MnCo₂Pb₃ intermetallic (Cmmm)
functional: SevenNet-l3i5 (machine-learned potential)
G_Hill: 30.76 GPa
Hill-averaged Young's modulus: 82.61 GPa
Poisson's ratio (Hill): 0.343
vL (polycrystal): 3.404 km s⁻¹
aggregate shear-wave velocity VS: 1.666 km s⁻¹
Debye temperature from elastic wave velocities: 205.8 K

thallium sodium copper selenide TlNaCu₂Se₂ (P-3m1)
functional: PBEsol
G_Hill: 20.55 GPa
Hill-averaged Young's modulus: 53.59 GPa
C11: 108.0 GPa
C12: 56.52 GPa
C13: 22.17 GPa
C33: 46.40 GPa

cesium zinc fluoride Cs₃ZnF₆ (P-1)
functional: PET-MAD-S 1.6 (machine-learned potential)
remark: doubtful
G_Hill: 9.95 GPa
Hill-averaged Young's modulus: 27.31 GPa
Poisson's ratio (Hill): 0.372
vL (polycrystal): 3.221 km s⁻¹
aggregate shear-wave velocity VS: 1.456 km s⁻¹
Debye temperature from elastic wave velocities: 178.8 K

Cu₂CdPbS₂Se₂ (C2)
functional: PET-OMAD-S (machine-learned potential)
G_Hill: 18.17 GPa
Hill-averaged Young's modulus: 49.50 GPa
Poisson's ratio (Hill): 0.362
vL (polycrystal): 3.735 km s⁻¹
aggregate shear-wave velocity VS: 1.737 km s⁻¹
Debye temperature from elastic wave velocities: 204.7 K

Nb₂W₃Al intermetallic (R-3m)
functional: PET-OMat-S (machine-learned potential)
G_Hill: 101.3 GPa
Hill-averaged Young's modulus: 262.1 GPa
C11: 376.2 GPa
C12: 166.5 GPa
C13: 121.5 GPa
C33: 341.3 GPa

ordered MgS₀.₂₅Te₀.₇₅ (Amm2)
functional: PET-OMat-S (machine-learned potential)
G_Hill: 12.90 GPa
Hill-averaged Young's modulus: 34.69 GPa
Poisson's ratio (Hill): 0.345
vL (polycrystal): 4.005 km s⁻¹
aggregate shear-wave velocity VS: 1.949 km s⁻¹
Debye temperature from elastic wave velocities: 206.9 K

CuAsS (Pmn2₁)
functional: SevenNet-l3i5 (machine-learned potential)
G_Hill: 21.00 GPa
Hill-averaged Young's modulus: 58.06 GPa
Poisson's ratio (Hill): 0.383
vL (polycrystal): 4.541 km s⁻¹
aggregate shear-wave velocity VS: 1.979 km s⁻¹
Debye temperature from elastic wave velocities: 255.8 K

Ba2CuO2I (R-3m)
functional: PBEsol
G_Hill: 14.68 GPa
Hill-averaged Young's modulus: 39.60 GPa
C11: 68.23 GPa
C12: 36.51 GPa
C13: 29.32 GPa

ordered Cd₀.₇₅Zn₀.₂₅Se (Cm)
functional: MACE-MPA-0 (machine-learned potential)
G_Hill: 15.47 GPa
Hill-averaged Young's modulus: 41.44 GPa
Poisson's ratio (Hill): 0.340
vL (polycrystal): 3.490 km s⁻¹
aggregate shear-wave velocity VS: 1.720 km s⁻¹
Debye temperature from elastic wave velocities: 188.2 K

Cu₃AsSe₄ (P-43m)
functional: PET-OMat-S (machine-learned potential)
G_Hill: 16.69 GPa
Hill-averaged Young's modulus: 46.07 GPa
C11: 79.80 GPa
C12: 56.32 GPa
C44: 21.13 GPa
highest Gamma-point phonon wavenumber of the calculated cell: 201.7 cm⁻¹
lab value: Cu3AsSe4 (I-42m): shear modulus = 25.2 GPa (298 K, ultrasound), Young's modulus = 70 GPa (298 K)

zirconium vanadium carbide ZrV₂C₂ (Immm)
functional: SevenNet-l3i5 (machine-learned potential)
G_Hill: 91.99 GPa
Hill-averaged Young's modulus: 240.4 GPa
Poisson's ratio (Hill): 0.306
vL (polycrystal): 7.531 km s⁻¹
aggregate shear-wave velocity VS: 3.978 km s⁻¹
Debye temperature from elastic wave velocities: 571.9 K

CoNiB2 (Pmn21)
functional: PET-OMat-S (machine-learned potential)
G_Hill: 121.8 GPa
Hill-averaged Young's modulus: 318.7 GPa
Poisson's ratio (Hill): 0.308
vL (polycrystal): 7.737 km s⁻¹
aggregate shear-wave velocity VS: 4.076 km s⁻¹
Debye temperature from elastic wave velocities: 681.8 K

ordered LaMg₀.₅Cd₀.₅ (P4/mmm)
functional: PET-OMat-S (machine-learned potential)
G_Hill: 14.36 GPa
Hill-averaged Young's modulus: 38.13 GPa
C11: 43.39 GPa
C12: 34.90 GPa
C13: 33.91 GPa
C33: 40.14 GPa

Cd5PbSe6 (C2/m)
functional: PET-OMAD-S (machine-learned potential)
G_Hill: 28.39 GPa
Hill-averaged Young's modulus: 73.87 GPa
highest Gamma-point phonon wavenumber of the calculated cell: 162.4 cm⁻¹
formation energy referenced to the Fm-3m phases of PbSe and CdSe: 0.809 meV per atom
Poisson's ratio (Hill): 0.301
vL (polycrystal): 3.673 km s⁻¹

potassium bismuth fluoride KBiF₄ (I4₁/amd)
functional: SevenNet-l3i5 (machine-learned potential)
G_Hill: 22.91 GPa
Hill-averaged Young's modulus: 60.51 GPa
C11: 83.13 GPa
C12: 40.09 GPa
C13: 38.79 GPa
C33: 108.4 GPa

calcium bismuth oxide CaBiO₃ (R3)
functional: SevenNet-0 (machine-learned potential)
G_Hill: 36.79 GPa
Hill-averaged Young's modulus: 96.03 GPa
C11: 150.1 GPa
C12: 78.16 GPa
C13: 54.00 GPa
C33: 96.21 GPa

SrPt₂Zn₃ intermetallic (P6/mmm)
functional: PET-MAD-S 1.6 (machine-learned potential)
G_Hill: 46.28 GPa
Hill-averaged Young's modulus: 119.9 GPa
C11: 130.3 GPa
C12: 54.23 GPa
C13: 87.53 GPa
C33: 208.9 GPa

marcasite FeS2 (Pnnm), at 4 GPa
functional: PBEsol
G_Hill: 145.6 GPa
Hill-averaged Young's modulus: 348.8 GPa
Poisson's ratio (Hill): 0.198
vL (polycrystal): 8.609 km s⁻¹
aggregate shear-wave velocity VS: 5.284 km s⁻¹
lab value: FeS2 (pyrite, Pa-3) at ambient pressure: shear modulus = 132.5 GPa (isotropic polycrystalline average), Young's modulus = 299.9 GPa, Poisson's ratio = 0.15 (isotropic polycrystalline average), longitudinal speed of sound = 7910 m/s, transverse speed of sound = 5.18 km/s

barium zirconium nitride BaZrN₂ (I-42d)
functional: PET-MAD-S 1.6 (machine-learned potential)
G_Hill: 26.10 GPa
Hill-averaged Young's modulus: 71.13 GPa
C11: 184.5 GPa
C12: 64.27 GPa
C13: 73.42 GPa
C33: 76.28 GPa

Ga₇P₂Bi₄Sb (R3m)
functional: MACE-MPA-0 (machine-learned potential)
G_Hill: 18.00 GPa
Hill-averaged Young's modulus: 48.09 GPa
C11: 73.36 GPa
C12: 35.94 GPa
C13: 33.27 GPa
C33: 88.58 GPa

molybdenum cobalt silicide Mo₄CoSi (I422)
functional: MACE-MPA-0 (machine-learned potential)
G_Hill: 89.84 GPa
Hill-averaged Young's modulus: 243.0 GPa
C11: 379.0 GPa
C12: 205.1 GPa
C13: 218.3 GPa
C33: 440.4 GPa

cesium sodium bismuth fluoride CsNa₂BiF₆ (R3)
functional: PET-MAD-S 1.6 (machine-learned potential)
G_Hill: 13.19 GPa
Hill-averaged Young's modulus: 34.72 GPa
C11: 54.78 GPa
C12: 27.62 GPa
C13: 21.63 GPa
C33: 38.72 GPa

Ti₂NbGe₂Si₄ (C222)
functional: MACE-MPA-0 (machine-learned potential)
G_Hill: 116.1 GPa
Hill-averaged Young's modulus: 284.9 GPa
Poisson's ratio (Hill): 0.227
vL (polycrystal): 7.684 km s⁻¹
aggregate shear-wave velocity VS: 4.565 km s⁻¹
Debye temperature from elastic wave velocities: 613.2 K

La₂Ni intermetallic (I4/mcm)
functional: PET-OMat-S (machine-learned potential)
G_Hill: 10.74 GPa
Hill-averaged Young's modulus: 29.71 GPa
C11: 70.04 GPa
C12: 50.35 GPa
C13: 29.08 GPa
C33: 46.33 GPa

cadmium indium bismuth sulfide CdIn₄Bi₄S (R3m)
functional: PET-OMAD-S (machine-learned potential)
G_Hill: 13.16 GPa
Hill-averaged Young's modulus: 35.25 GPa
C11: 56.58 GPa
C12: 27.14 GPa
C13: 24.32 GPa
C33: 63.74 GPa

InAl₅P₃Sb₃ (P3m1)
functional: PBEsol
G_Hill: 30.31 GPa
Hill-averaged Young's modulus: 78.04 GPa
C11: 102.5 GPa
C12: 39.74 GPa
C13: 35.38 GPa
C33: 125.6 GPa

SnGe₂Pb₂ (Imm2)
functional: PET-MAD-S 1.6 (machine-learned potential)
G_Hill: 18.39 GPa
Hill-averaged Young's modulus: 48.35 GPa
Poisson's ratio (Hill): 0.314
vL (polycrystal): 3.135 km s⁻¹
aggregate shear-wave velocity VS: 1.631 km s⁻¹
Debye temperature from elastic wave velocities: 170.1 K

ScAgAl (Amm2)
functional: HSE06
G_Hill: 55.34 GPa
Hill-averaged Young's modulus: 137.1 GPa
Poisson's ratio (Hill): 0.239
vL (polycrystal): 5.550 km s⁻¹
aggregate shear-wave velocity VS: 3.250 km s⁻¹
Debye temperature from elastic wave velocities: 402.1 K

InAl2BAs4 (R3m)
functional: PBEsol
G_Hill: 35.53 GPa
Hill-averaged Young's modulus: 91.69 GPa
C11: 115.2 GPa
C12: 51.30 GPa
C13: 41.37 GPa
C33: 161.8 GPa

In₃Ga₂As₄Sb (R3m)
functional: PET-OMAD-S (machine-learned potential)
G_Hill: 8.88 GPa
Hill-averaged Young's modulus: 25.19 GPa
C11: 81.08 GPa
C12: 37.58 GPa
C13: 31.41 GPa
C33: 104.5 GPa

In2Al5P3Bi4 (R3m)
functional: PBEsol
G_Hill: 22.19 GPa
Hill-averaged Young's modulus: 58.12 GPa
C11: 83.08 GPa
C12: 38.15 GPa
C13: 29.31 GPa
C33: 99.36 GPa

CdZn₂HgSeTe₃ (Cm)
functional: PET-OMAD-S (machine-learned potential)
G_Hill: 17.21 GPa
Hill-averaged Young's modulus: 45.96 GPa
highest Gamma-point phonon wavenumber of the calculated cell: 187.1 cm⁻¹
formation energy referenced to the R3m phases of CdHg₃SeTe₃ and CdZn₃SeTe₃: 3.631 meV per atom
Poisson's ratio (Hill): 0.335
vL (polycrystal): 3.305 km s⁻¹